## ScCuP2 (Fmm2)
DFT-r2SCAN results
atomic volume: 15.2 Å3/atom

## Ti2CoPt2CuAl2 (P-4m2)
DFT-r2SCAN results
incompressibility: 184 GPa